Calculated properties

| Compound | Case | Theory | Remark | Principal ¹³⁹La hyperfine coupling of smallest magnitude [MHz] | ¹³⁹La A-tensor principal component (intermediate in magnitude) [MHz] | ¹³⁹La A-tensor principal component (largest in magnitude) [MHz] |
|---|---|---|---|---|---|---|
| A-type La₂O₃ | defect pair of a N-on-O substitution and H in an interstitial position, charge +1, spin 1/2, on the O site with 6 La at a mean 2.73 Å, about C1 symmetry, nucleus: La with 6 O at 2.32 to 2.76 Å and 1 N at 2.80 Å, 2.8 Å from the atom with the most spin | HSE06 hybrid DFT | this charge is never the stable one; the isotropic part lacks core polarization | -14.0 | -14.4 | -17.4 |